| Crystal | Symmetry | Functional | Result |
|---|---|---|---|
| Mn4RuAl5 | Pmmm, no. 47 | DFT (r2SCAN) | density 5.54 g/cm³; energy relative to the most stable decomposition products 43 meV atom⁻¹; crystal binding energy relative to isolated atoms 4.10 eV/atom; density of states at the Fermi level 0.34 per eV per atom |
| InGaSe3 | P6_1, no. 169 | DFT (r2SCAN) | density 5.12 g/cm³; energy relative to the most stable decomposition products -12 meV atom⁻¹; crystal binding energy relative to isolated atoms 3.27 eV/atom |